{"compound": "Ta3VSe8", "space_group": "R-3m", "method": "r2SCAN+rVV10", "electrons per atom (filled shells, Ta 5d)": 3.8, "electrons per atom (filled shells, V 3d)": 3.8, "band centre from the Fermi level (filled shells, V 3d) [eV]": -1.78, "electrons per atom (filled shells, Se 4p)": 4.4, "band centre from the Fermi level (filled shells, Se 4p) [eV]": -3.46}
{"compound": "Zr2FeGa3", "space_group": "P63/mmc", "method": "DFT (r2SCAN)", "electrons per atom (filled shells, Ga 4p)": 2.4, "band centre from the Fermi level (filled shells, Ga 4p) [eV]": -3.55}